Simulation summary

According to a mean-field microkinetic model on r2SCAN+rVV10//rev-vdW-DF2 (worse than guessing on published processes), thermally activated (plasma-free) ALD of NiAl on NiAl(100) with Al termination, half-cycles in the order NiCl₂, Al(C₂H₅)₃ (doses: 10 Pa for 2 s then 100 Pa for 10 s, with 5 s purges) (remark: this model missed its lab check; depends on steps whose barriers are unknown; growth may be false or begin too cold, as the functionals may put it too far downhill; growth from the precursor alone may be false; unlimited, CVD-like growth from an endless supply of gas, off the film's composition, with solid C favoured; the amount may depend on the film's assumed reach; the co-reactant alone keeps depositing its own metal) has a net Al growth per cycle at 300 °C of 24000 atoms/nm², a net Ni growth per cycle at 300 °C of 35 atoms/nm², a net Al growth per cycle at 400 °C of 89000 atoms/nm² and a net Ni growth per cycle at 400 °C of 38 atoms/nm².
At the level of a mean-field microkinetic model on RPBE//rev-vdW-DF2 (worse than guessing on published processes), thermal ALD of ZrAl₃ on Al-terminated D0₂₃-ZrAl₃(110) from ZrCl₄, then AlCl₃, then H₂ (doses: 10 Pa for 2 s then 100 Pa for 10 s then 100 Pa for 10 s, with 5 s purges) (remark: this model missed its lab check; no growth of ZrAl3; that may be false, as this functional puts deposition too far uphill; not yet steady) shows a net Al growth per cycle at 200 °C of -0.031 atoms/nm² and a net Zr growth per cycle at 200 °C of -0.0098 atoms/nm².
According to a mean-field microkinetic model on r2SCAN+rVV10//rev-vdW-DF2 (worse than guessing on published processes), thermal ALD of RuAl on Al/Ru-terminated RuAl(110) from Ru(dmbd)(CO)3, then AlH3(N(CH3)3) (doses: 10 Pa for 2 s then 100 Pa for 10 s, with 5 s purges, dmbd: 2,3-dimethylbutadiene) (remark: this model missed its lab check; the model has no sink for the precursor's carbon, so any that stays limits growth; the slab's lower magnetic state isn't used; the cycles deposit an excess of the co-reactant's metal, off the film's composition, with solid C favoured; the co-reactant alone keeps depositing its own metal) has a net Al growth per cycle at 300 °C of 1.2e+07 atoms/nm², a net Ru growth per cycle at 300 °C of 2.3 atoms/nm², a net Al growth per cycle at 400 °C of 1.1e+07 atoms/nm² and a net Ru growth per cycle at 400 °C of 2.0 atoms/nm².
According to a mean-field microkinetic model on optB88-vdW//rev-vdW-DF2 (worse than guessing on published processes), thermal ALD of CuAl on Al/Cu-terminated η2-CuAl(001) (axes b < c < a) from Cu(acac)2, then AlH3(N(CH3)3) (doses: 10 Pa for 2 s then 100 Pa for 10 s, with 5 s purges, acac: acetylacetonate) (remark: this model missed its lab check; growth from the precursor alone may be false; the precursor already loosens a ligand as it lands; the model has no sink for the precursor's carbon, so any that stays limits growth; saturation is unsure, as dense layers rebuild the surface; the cycles deposit an excess of the co-reactant's metal, off the film's composition, with solid Al2O3 favoured; the co-reactant alone keeps depositing its own metal) has a net Al growth per cycle at 100 °C of 170 atoms/nm², a net Cu growth per cycle at 100 °C of 1.5 atoms/nm², a net Al growth per cycle at 300 °C of 1.9e+06 atoms/nm², a net Cu growth per cycle at 300 °C of 1.2 atoms/nm², a net Al growth per cycle at 400 °C of 8.5e+06 atoms/nm² and a net Cu growth per cycle at 400 °C of 1.8 atoms/nm².